Calculated properties

Compound	Symmetry	Theory	Result
K$_{2}$PbMnCl$_{6}$	#12	r²SCAN + spin-orbit coupling	orbital moment μ$_{L}$ of Mn for spins parallel to [1 0 0.63] 0.006 μ_B; Mn orbital magnetic moment (spin quantization axis along b) 0.006 μ_B
Zr$_{6}$IrSn$_{2}$	#189	r2SCAN meta-GGA	iridium electric field gradient (V$_{zz}$) 48.1 ×10²¹ V/m²; η$_{Q}$(Ir) 0.00; absolute value of eQV_zz/h at the iridium nucleus 950 MHz; highest Ir NQR frequency 475 MHz
beta-Cu$_{2}$V$_{2}$O$_{7}$	-	r2SCAN meta-GGA	√⟨u_a²⟩ of Cu at 298 K 0.111 Å; u$_{rms}$(Cu) along b at 298 K 0.077 Å; root mean square atomic displacement (Cu, ∥ c, 298 K) 0.076 Å; √⟨u_a²⟩ of V at 298 K 0.095 Å; u$_{rms}$(V) along b at 298 K 0.080 Å; root mean square atomic displacement (V, ∥ c, 298 K) 0.070 Å
Rb$_{2}$HgAcF$_{8}$	#2	r2SCAN meta-GGA	absolute value of eQV_zz/h at the mercury nucleus 137 MHz; highest Hg NQR frequency 79.1 MHz
K$_{3}$YOs$_{2}$O$_{9}$	#164	r2SCAN meta-GGA	osmium electric field gradient (V$_{zz}$) -1.32 ×10²¹ V/m²; η$_{Q}$(Os) 0.00; absolute value of eQV_zz/h at the osmium nucleus 27.6 MHz; highest Os NQR frequency 13.8 MHz
EuPo	#225	r²SCAN+U	θ$_{CW}$ -27 K
HfZr5C5	C2/m	r2SCAN meta-GGA	ε′(633 nm) 1.0
Sr$_{3}$ZnPtO$_{6}$	#167	r2SCAN meta-GGA	average linear thermal expansion coefficient at 1000 K 15.2 ppm/°C